Crystal; Symmetry; Case; Functional; Defect formation energy at mid-gap under the most favorable growth conditions [eV]
CaPbMgTe3; C2/m; interstitial H; the study of a defect (r2SCAN, against HSE06's band edges); 1.89
Cu₂HgAl₂Te₅; C222₁; hydrogen interstitial; the study of a defect (r2SCAN+rVV10, against HSE06's band edges); 1.48